Simulation summary

formula & symmetry & system & functional & remark & result \\
\hline
CSi$_{7}$ & P-4m2 & P on the C site, 1 in 4 & r²SCAN & - & lattice constant a 3.715 Å; lattice constant c 10.37 Å; mean distance from the doped site to its 4 nearest neighbours 2.388 Å; change in volume per atom 3.071 % \\
CuInTe2 & C2/m & - & PBEsol & - & density of states within about 0.2 eV of the Fermi level 0.664 states/eV per atom; mean Fermi velocity 5.776 10⁵ m/s \\
intermetallic BiPd & P6$_{3}$/mmc & neutral vacant Bi site, 32-atom cell, Pd-rich & PET-MAD-S 1.6 (machine-learned potential) & - & formation energy 1.16 eV \\
1T-platinum(IV) selenide & - & two-dimensional (2D) nanosheet, 3 layers & PBE+D3(BJ) & doubtful & density of states within about 0.2 eV of the Fermi level 0.161 states/eV per atom \\
(11-20)-oriented intermetallic RhCo surface & P-6m2 & 4.0 Å film & PBE & - & surface energy 2.30 J/m² \\
intermetallic Ta$_{3}$Nb$_{2}$ & C2/m & Pb on the Ta site (site 2 of 2), 1 in 15 & LDA & - & lattice constant a 10.29 Å; lattice constant b 3.258 Å; lattice constant c 7.274 Å; mean distance from the doped site to its 8 nearest neighbours 2.926 Å; change in volume per atom 1.169 % \\
P$_{4}$Si$_{3}$ & P6$_{3}$/m & - & PBE & - & lattice constant a 9.798 Å; lattice constant c 3.685 Å; density 2.256 g/cm³; mean distance to the nearest neighbour 2.258 Å; mean distance from Si to its 4 nearest neighbours 2.264 Å \\
BaMn$_{2}$P$_{2}$ (barium manganese phosphide) & - & (101)-oriented film, about 7 Å thick & RPBE & - & work function 3.75 eV \\